First-principles data

Calculations on Y4IrSn3 [Pmm2] with r2SCAN meta-GGA yield a density of states at the Fermi level of 0.66 per eV per atom.